Calculated properties

crystal & symmetry & system & functional & remark & total energy with respect to the R-3m configuration with 0% unlike-atom pairs [meV atom⁻¹] \\
\hline
Bi2 Sb2 Se3 Te3 & #160 & R3m ordered phase, 20% dissimilar pairs & PET-OMat-S (machine-learned potential) & doubtful: it includes the strain energy of another functional's geometry & 3.948 \\